Calculated properties

methylated a-SiO2 representing SiOCH, with surface densities of 2.8 nm⁻² for Si-CH3 and 1.4 nm⁻² for OH, reaction O-H* + Ru(acac)3 → O-Ru(acac)2* + Hacac (Ru(acac)3 = tris(acetylacetonato)ruthenium) at a full inhibitor layer of acetic acid (bound by AcOH + OH* → C2H3O2* + H2O; 0.7 per nm²), 1.45 nm² of surface per supercell | rev-vdW-DF2//r²SCAN+rVV10 (remark: not checked against measurements; one patch of a glass that a learned potential made; the slab may have a lower form) | energy of the transition state with respect to the separated reactants: 1.39 eV | reaction energy with the products still adsorbed, referenced to the separated reactants: 0.25 eV | reaction energy from the separated reactants to the separated products: 1.51 eV